| compound | system | method | remark | thickness below which it is more stable than the monoclinic (P21/c) phase (at that phase's density) [nm] |
|---|---|---|---|---|
| free film of polar orthorhombic (Pmn21) HfO2 | bare, from bulk and surface energies alone | r2SCAN+rVV10 | this method missed its lab check; rough under about 2 nm | 0.88 |